r2SCAN+rVV10 gives the reaction P=O + NH3 → P(NH2)-OH of one molecule with one P=O bond in phosphosilicate glass with one P to eight Si (modelled as Si32P4O74) (at one 1.45 Å bond picked for a low transition state and for a low product, with the attacked P bonded to 4 O, and the double bond's O to 1 P, in the product) (remark: the glass is a bond-switching model) a distance from the attacked P to the double bond's O of 1.67 Å, a P–N_mol distance at the attacked P of 1.61 Å, a separation between the incoming molecule's N and the transferred H of 2.88 Å and a distance from the double bond's O to the transferred H of 0.98 Å.
r2SCAN+rVV10 predicts that the reaction P=O + HF → P(F)-OH of one molecule with one P=O bond in borophosphosilicate glass (Si28B6P4O75, B:P:Si = 3:2:14) (at one 1.45 Å bond picked as typical, with the attacked P bonded to O at 1.45, O at 1.57, O at 1.57 and O at 1.58 Å, and the double bond's O to P at 1.45 Å, the 2nd of 2 such, in the product) (remark: the glass is a bond-switching model) has a distance from the attacked P to the double bond's O of 1.59 Å, a P–F_mol distance at the attacked P of 1.66 Å, a separation between the incoming molecule's F and the transferred H of 2.06 Å and a distance from the double bond's O to the transferred H of 0.97 Å.